Computed values

With HSE06-D3(BJ)//r2SCAN+rVV10, we obtain for the reaction O-Sn(NMe2)3* + O3 → O-Sn(NMe2)2(NMeCH2-OOOH)* (oxidant's insertion; following O-H* + Sn(NMe2)4 → O-Sn(NMe2)3* + HNMe2; the grafted Sn is bonded to one O of the surface) on silanol-terminated SiO2(101) in the α-cristobalite structure, αOH = 4.9 OH/nm² (single silanols only) (A = 1.63 nm² per surface cell) (remark: not checked against measurements; a higher saddle may lie on the way; a lower path may exist; one determinant describes ozone poorly) a transition-state energy (relative to the separated reactants) of -0.31 eV and a reverse barrier (from an intermediate) of 2.29 eV.
With optB88-vdW//r2SCAN+rVV10, we obtain for the reaction Ta(NMe2)5 → C10H29N5Ta* + H* (by C-H scission; Ta(NMe2)5 = pentakis(dimethylamido)tantalum) at a full inhibitor layer of bis(dimethylamino)dimethylsilane (bound by SiMe2(NMe2)2 → SiC6H17N2* + ½ H2; 1.9 per nm²) on clean (0001) surface of ruthenium (A = 1.57 nm² per cell) (remark: not checked against measurements; a product has no bond to the surface, and might desorb; the inhibitors move aside, over an unknown barrier) a reaction energy (from the separated reactants to the adsorbed products) of 0.13 eV.
Calculations on gaseous PCl(OEt) (name: chloro(ethoxo)phosphorus) with ωB97M-V//ωB97X-D3(BJ) (remark: not checked against measurements) yield an adiabatic ionization energy of 7.24 eV.
With ωB97M-V//ωB97X-D3(BJ), we obtain for the reaction LuCl2⁺(g) → LuCl(g) + Cl⁺(g) (remark: not checked against measurements) a dissociation energy at 0 K of 10.37 eV.
Calculations on randomly distributed substitutional O on C sites in WC (tungsten carbide) in P-6m2 (concentration 24% on the carbon sublattice, 11.8 per 100 sites overall) with r2SCAN on PBEsol geometries yield a rough share of the projected density of states at the Fermi level (on W) of 93 %, a rough share of the projected density of states at the Fermi level (on C) of 2 % and a rough share of the projected density of states at the Fermi level (on O) of 5 %.
With LAK on r2SCAN geometries, we obtain for an O atom (bonded to 1 Ga and 2 Zn; 3.17 Å from the defect) at an O vacancy holding one H (charge -1; as H on metal; the missing O was bonded to 1 In, 1 Ga and 2 Zn; nearest metals Ga at 1.5 Å, Zn at 1.9 Å, Zn at 2.6 Å, In at 2.7 Å and Ga at 3.6 Å) in amorphous multicomponent oxide with In, Ga and Zn cations in a mole ratio of 1:3:2 (remark: such values missed their lab check; a learned potential made the glass; it may ionize in a larger cell; metals trap two of the electrons, and in HSE06 such forms are almost never as stable as charge +1) a quadrupole coupling C_Q of ¹⁷O of 3.78 MHz.
With ωB97M-V/SMD//B3LYP-D4 with no outer waters and a literature proton hydration energy, we obtain for the reaction [TiO(H2O)5]²⁺ ⇌ [Ti(OH)3(H2O)3]⁺ + H⁺ in aqueous solution (remark: this method missed its lab check; the method's mean absolute error on like measurements is 4.1 log units) a pKa at 25 °C of -5.0 and a standard Gibbs energy of reaction at 25 °C of -28.8 kJ/mol.
With HSE06 (partly with r2SCAN force constants) + T-matrix and Boltzmann transport, we obtain for Ge on the C site (Ge_C) in 4H-silicon carbide in P63mc (4H phase, h site of the C sublattice, +2 charge state, spin moment 2 μB, excluding scattering by free carriers, isotropic average) (remark: the same calculation in r2SCAN missed its lab check on dopants that give free carriers; the defect's scattering is probably a little low; leaves out scattering by the defect's spin or reorientation; rough, as its electronic state depends on the k-points; the force constants are rough) a threshold defect concentration (lowering the lattice thermal conductivity at 300 K by 10%) of 4.6e+17 cm⁻³ and a threshold defect concentration (lowering the lattice thermal conductivity at 300 K by 50%) of 9.2e+18 cm⁻³.
With ωB97M-V//ωB97X-D3(BJ), we obtain for the gas-phase dissociative ionization e⁻ + W(CO)4(PH3) → W(CO)4 + PH3⁺ + 2 e⁻ (remark: not checked against measurements) a thermochemical threshold energy at 0 K of 11.41 eV.
With PW6B95-D3(BJ)//ωB97X-D3(BJ), we obtain for the gas-phase silylation RhCl(PF3)2 + SiH2Cl2 → Rh(SiHCl2)(PF3)2 + HCl (remark: not checked against measurements) a transition-state enthalpy at 298 K (relative to the separated reactants, singlet path, step 2 of 2) of -8.4 kJ/mol.
Calculations on an ordered monolayer of the carboxylic acid C7H6O2 (R-COOH → RCOO* + ½ H2, R = phenyl) on bare Cu(111) (4.55 molecules per nm², 2 per cell) with r2SCAN+rVV10 on rev-vdW-DF2 geometries (remark: this kind of calculation missed its lab check; such changes were mostly too negative) yield a change in work function on coating of -1.43 eV.
Calculations on Mo on the Sc site (Mo_Sc) in Al7ScN8 in Cm (ordered phase of the alloy) with r²SCAN yield a Bader charge of the Mo atom (defect charge +3) of 2.33 e, a Bader charge of the Mo atom (defect charge +2) of 2.10 e, a Bader charge of the Mo atom (defect charge +1) of 1.83 e, a Bader charge of the Mo atom (defect charge -1) of 1.03 e and a Bader charge of the Mo atom (defect charge -2) of 0.68 e.
Calculations on LaIr2As2 in P4/nmm (r2SCAN structure) with PBEsol yield a mean Fermi velocity of 4.28 ×10⁵ m/s.
Calculations on the transition state of the gas-phase ligand exchange Ni(CH2CHCH2)Cp + AlH3 → NiHCp + AlH2(CH2CHCH2) (singlet path, step 1 of 2) with ωB97X-D3(BJ) (remark: spin-contaminated) yield a Al-C distance (bond that the reaction forms) of 2.33 Å and a Al-C Mayer bond order (bond that the reaction forms) of 0.38.
With harmonic transition-state theory on optB88-vdW//rev-vdW-DF2, we obtain for the reaction Al(acac)(CH3)* → Al(acac)* + CH3* on Al/Co-terminated CoAl(110) (acac: acetylacetonate) (remark: the same calculation in rev-vdW-DF2 missed its lab check on barriers; the program warned about an electronic state) a log10 of the forward rate constant in s⁻¹ (200 °C) of 8.2, a log10 of the forward rate constant in s⁻¹ (300 °C) of 9.3 and a log10 of the forward rate constant in s⁻¹ (400 °C) of 10.1.
With optB88-vdW//rev-vdW-DF2, we obtain for the reaction MoO2Br2* + SiH3* → MoO2Br* + SiH3Br* on Mo(111) (remark: this method puts whole depositions too far uphill) a reaction energy (each species adsorbed separately) of 1.40 eV.